Computed values

SnW₂MoS₈ in No. 25, P_{S} center (next to 1 Mo and 2 W), 1 in every 16 substituted; r²SCAN+D3(BJ); cell parameter a 3.269 Å; b lattice parameter 12.03 Å; unit-cell parameter c 5.838 Å; ⟨dNN⟩ (dopant site, 3-fold coordination) 2.437 Å; change in average atomic volume -0.641 %
tavorite-type LiPVO₄F, Ge_{P} center, 1 in every 4 substituted; DFT-HSE06 (remark: doubtful); calculated largest gap near EF 2.141 eV
V2Pt3Se5Te5 in Cm, sheet, 1 layer; HSE06+D3(BJ); largest on-site spin moment 1.451 μB
thortveitite-type In2Ge2O7 in C2/m, Se substituting for In, 1 in 6; DFT-PBEsol (remark: doubtful: a missing or small moment may come from starting with too little spin, or none); ⟨dNN⟩ (dopant site, 6-fold coordination) 2.094 Å
YMn₂B₂ in No. 139, (100) face, film 6.9 angstroms in thickness; DFT (LDA); work function φ 3.57 eV
Li3Al2GaS6 in Cm; DFT (LDA); volume per atom 16.8 Å³ per atom
barium silicide (BaSi₂) in No. 191, Eu_{Ba} center, 1 in every 12 substituted; DFT-PBEsol; cell parameter a 4.087 Å; unit-cell parameter c 4.934 Å; ⟨dNN⟩ (dopant site, 12-fold coordination) 3.348 Å; change in average atomic volume -1.359 %
LaTlInBiSe₄ in No. 10; DFT-HSE06; directional harmonic mean hole mass ⟨1/mh*⟩⁻¹ 0.301 m_e; energy of mixing ΔE_mix (reference states: LaIn₂BiSe₄ and LaTl₂BiSe₄, both in space group P2/m) 4.547 meV per atom
MgAg2SiSSe3 in Cm, Cd substituting for Ag, 1 in 8; optB88-vdW; calculated largest gap near EF 0.586 eV; calculated electronic gap between occupied and empty levels 0.000 eV
Nb₃Se₂ in No. 139, nanosheet, 2 monolayers; DFT (LDA); cleaving energy 0.22 J m-2
TaCo2Al in Fm-3m, Pd substituting for Ta, 1 in 8; DFT-PBEsol; average DOS within approximately ±0.4 eV of the Fermi level 0.666 states/eV per atom; spin polarisation of the electronic states near the Fermi level 5.91 %; total spin moment per cell 11.14 μB; largest on-site spin moment 0.745 μB
Mg2MnAu9 in P4/mmm, neutral Au-on-Mg antisite, 24-atom cell; DFT-HSE06; average DOS within approximately ±0.4 eV of the Fermi level 0.241 states/eV per atom; spin polarisation of the electronic states near the Fermi level -7.39 %; total spin moment per cell 9.586 μB; largest on-site spin moment 4.593 μB
Ba₈Sb₃AsH₄ in No. 107; mBJ; directional harmonic mean hole mass ⟨1/mh*⟩⁻¹ 0.464 m_e
niobium(IV) fluoride (NbF₄) in No. 139, nanosheet, 3 monolayers; rVV10; work function φ 5.40 eV
YRhGe in No. 62, (110) face, film 3.6 angstroms in thickness; DFT-r2SCAN; surface energy per unit area 1.58 J m-2
lithium hexahydridoplatinate(IV) (Li₂PtH₆) in No. 225, Bi_{Pt} center, 1 in every 8 substituted; vdW-DF3-opt2; ΔE_sub 6.87 eV
Rb₂AgCl₇ in No. 12, (010) face, film 13.7 angstroms in thickness; DFT-r2SCAN; surface energy per unit area 0.14 J m-2
CdZnTe₂ in No. 26, (110) face, film 3.8 angstroms in thickness; DFT-HSE06; calculated energy band gap 2.75 eV
YScGa₂N₄ in No. 10, V_{N}⁰ center (next to 3 Ga, 1 Sc and 2 Y), supercell size: 32 atoms, reference: pure elements; DFT-PBEsol; E_f 2.74 eV
Hf₃ZnO in No. 63, (110) face, film 6.4 angstroms in thickness; DFT-HSE06; average DOS within approximately ±0.2 eV of the Fermi level 0.750 states/eV per atom
NiCuSn2 in Pmma, Li substituting for Ni, 1 in 8; SevenNet-0 (machine-learned potential); ΔE_sub -0.04 eV
LaRhPF in No. 129, (100) face, film 7.8 angstroms in thickness; r²SCAN+SOC; average DOS within approximately ±0.2 eV of the Fermi level 0.318 states/eV per atom
SrCa₃Si₂ in No. 26; DFT-r2SCAN; directional harmonic mean hole mass ⟨1/mh*⟩⁻¹ 0.538 m_e
ZrTiSn2S8 in P2/m, Sb substituting for S (next to 2 Sn and 1 Zr), 1 in 16; SOGGA11 (remark: doubtful: it includes the strain energy of another functional's geometry); ΔE_sub 1.00 eV
TiTaCr₄ in No. 216, Nb_{Ti} center, 1 in every 4 substituted; DFT-HSE06; ΔE_sub 0.28 eV
Nb₂CrRu in No. 123; MACE-MPA-0 (machine-learned potential); elastic constant C44 51.89 GPa; Poisson's ratio (Voigt–Reuss–Hill average) 0.365; longitudinal sound speed in the polycrystalline material 6.153 km/s; transverse sound velocity vt of the polycrystalline aggregate 2.836 km/s; Debye temperature (elastic) 382.1 K
GdSi in Pnma, (010) surface, 7.7 Å film; DFT-HSE06; calculated energy band gap 0.00 eV
TaNbC in No. 156, (112̄0) face, film 7.8 angstroms in thickness; DFT-r2SCAN; surface energy per unit area 3.42 J m-2
Na₅MoNO₄ in No. 63; r²SCAN+D3(BJ)-ATM; calculated largest gap near EF 3.020 eV; calculated electronic gap between occupied and empty levels 3.020 eV
Zr₄Sb₂AsP in No. 164; DFT-r2SCAN; cell parameter a 3.887 Å; unit-cell parameter c 13.36 Å
BaPt₂P₂ in No. 139, Pᵢ⁰ center, supercell size: 25 atoms, reference: pure elements; DFT-HSE06 (remark: doubtful: it includes the strain energy of another functional's geometry); E_f 1.65 eV
CaCu₄Zn₂ in No. 139, (101) face, film 7.8 angstroms in thickness; SOGGA; calculated energy band gap 0.00 eV